First-principles data

formula  space group  system  functional  remark  result
LiNbO3-type ZnGeO3  R3c  Si substituting for Zn, 1 in 8  HSE06 hybrid DFT  doubtful: it includes the strain energy of another functional's geometry  substitution energy -0.2 eV
Pd$_4$Si  P4/nbm, No. 125  -  HSE06 hybrid DFT  doubtful: it includes the strain energy of another functional's geometry  formation enthalpy -0.6 eV/atom